Calculated properties

the reaction AlH(MeCp)* → Al(MeCp)* + H* on Al-terminated D023-ZrAl3(110)
functional: optB88-vdW//rev-vdW-DF2
remark: the same calculation in rev-vdW-DF2 missed its lab check
E_TS − E_IS, with the adsorbed reactant as initial state: 0.21 eV

SiHCl₃* dissociation to SiHCl₂* and Cl* on CH₃CH(CH₃)O-precovered (4.4 nm⁻²), Si-terminated C54-TiSi₂(111), supercell area of 1.36 nm²
functional: RPBE//rev-vdW-DF2
remark: the surface itself rearranges; the layer rearranges into a lower form than its reference; the layer has a lower arrangement that the search missed; counts from the reactant's rearranged layer; the search may have missed a lower arrangement of the layer; the barrier may be too low, as DFT didn't follow the whole path; a lower path may have been missed; the reactant is unbound in this method, so this means little
E_TS − E_IS, with the adsorbed reactant as initial state: 2.61 eV

the reaction IrCp(CO)2* → IrCp(CO)* + CO* on Ir(111) precovered with 5.0 O per nm², 1.61 nm² cell
functional: r2SCAN+rVV10//rev-vdW-DF2
remark: the same calculation in rev-vdW-DF2 missed its lab check on clean surfaces' barriers; an adsorbate's ring lies on the surface, and has nearly left its metal
E_TS − E_IS, with the adsorbed reactant as initial state: 0.56 eV

Al(C₂H₅)₃I* → Al(C₂H₅)₃* + I* step on the (001) face of Al/Cu-terminated η2-CuAl, indexed with b < c < a
functional: rev-vdW-DF2
remark: this method missed its lab check; only an estimate, as no saddle converged
E_TS − E_IS, with the adsorbed reactant as initial state: 0.52 eV

the reaction MoO2(acac)2* → MoO2(CH3C(O)CHC(CH2)O)(acac)* + H* on Mo(321), acac: acetylacetonate
functional: rev-vdW-DF2
remark: this method missed its lab check; the barrier may be far too high, as the path may not begin at the reactant's lowest pose
E_TS − E_IS, with the adsorbed reactant as initial state: 0.59 eV

reaction Ru(CH3)Cp(CO)2* → Ru(CH2)Cp(CO)2* + H* on Ru(0001) precovered with 10.1 H per nm², supercell area of 1.59 nm²
functional: optB88-vdW//rev-vdW-DF2
remark: the same calculation in rev-vdW-DF2 missed its lab check on clean surfaces' barriers; the search may have missed a lower arrangement of the layer
E_TS − E_IS, with the adsorbed reactant as initial state: 0.62 eV
transition-state energy relative to the gas-phase reactant: -1.72 eV
ΔE_a,app (covered − clean), with gas-phase reference states: 0.52 eV

the reaction (Cp)* → cyclo[CCHCHCHCH]* + H* on Al-terminated RuAl(100) precovered with 3.7 I per nm², 1.07 nm² cell
functional: RPBE//rev-vdW-DF2
E_TS − E_IS, with the adsorbed reactant as initial state: 2.14 eV
transition-state energy relative to the separately adsorbed products: 1.42 eV
ΔE_a,app (covered − clean), with gas-phase reference states: 1.14 eV

reaction Hf(CpH)Cl2* → HfCl2* + CpH* on Hf/N-terminated HfN(100)
functional: optB88-vdW//rev-vdW-DF2
remark: the same calculation in rev-vdW-DF2 missed its lab check; only an estimate, as no saddle converged
E_TS − E_IS, with the adsorbed reactant as initial state: 0.86 eV

the reaction CO2* → CO* + O* on Al-terminated NiAl(100)
functional: rev-vdW-DF2
remark: this method missed its lab check
E_TS − E_IS, with the adsorbed reactant as initial state: 0.65 eV
transition-state energy relative to the gas-phase reactant: -1.47 eV

elementary step CH₃CH₂I* + * → CH₃CHI* + H* on Pt(111)
functional: r2SCAN+rVV10//rev-vdW-DF2
remark: the same calculation in rev-vdW-DF2 missed its lab check
E_TS − E_IS, with the adsorbed reactant as initial state: 0.99 eV
transition-state energy relative to the gas-phase reactant: -0.48 eV

elementary step RhCl(CO)₂* → Rh(CO)₂* + Cl* on RhAl(110) (Al/Rh termination, Rh precoverage 15.8 nm⁻²), supercell area of 1.01 nm²
functional: RPBE//rev-vdW-DF2
remark: the surface itself rearranges
E_TS − E_IS, with the adsorbed reactant as initial state: 0.28 eV

elementary step COOH* + * → CO₂* + H* on Rh(100)
functional: optB88-vdW//rev-vdW-DF2
remark: the same calculation in rev-vdW-DF2 missed its lab check
E_TS − E_IS, with the adsorbed reactant as initial state: 1.02 eV

dissociation of adsorbed SiH₂I₂ into adsorbed SiHI₂ and H on the Br-covered, Si-terminated Mo₃Si(110) surface (7.4 Br nm⁻²), supercell area of 1.35 nm²
functional: r2SCAN+rVV10//rev-vdW-DF2
remark: the same calculation in rev-vdW-DF2 missed its lab check on clean surfaces' barriers; the layer rearranges into a higher form than its reference, and a lower one may exist; only an estimate, as no saddle converged
E_TS − E_IS, with the adsorbed reactant as initial state: 0.93 eV

the reaction SiClCH3* → SiCH3* + Cl* on Si/Ti-terminated Ti5Si3(0001)
functional: rev-vdW-DF2
remark: this method missed its lab check; the program warned about an electronic state; the barrier may be too low, as DFT didn't follow the whole path; the saddle is mainly another motion than the bond's breaking
E_TS − E_IS, with the adsorbed reactant as initial state: 0.23 eV

decomposition of Si₂H₆* into SiH₃SiH₂* and H* over Ni/Si-terminated NiSi(010) (lattice constants ordered b < a < c)
functional: RPBE//rev-vdW-DF2
remark: an adsorbate has partly split; further bonds break past the saddle
E_TS − E_IS, with the adsorbed reactant as initial state: 0.27 eV

reaction Co(acac)3* → Co(acac)2* + acac* on Si-terminated CoSi2(111) precovered with 16.1 Si per nm², 1.49 nm² cell, acac: acetylacetonate
functional: r2SCAN+rVV10//rev-vdW-DF2
remark: the same calculation in rev-vdW-DF2 missed its lab check on clean surfaces' barriers; the barrier may be far too high, as the path may not begin at the reactant's lowest pose; DFT didn't follow the whole path
E_TS − E_IS, with the adsorbed reactant as initial state: 2.22 eV
transition-state energy relative to the gas-phase reactant: -0.06 eV